First-principles data

Formula, Case, Method, Energy relative to the P3m1 structure [meV/atom]
2H-SiC, hexagonal wurtzite as starting point, EDIP (force field), 0.00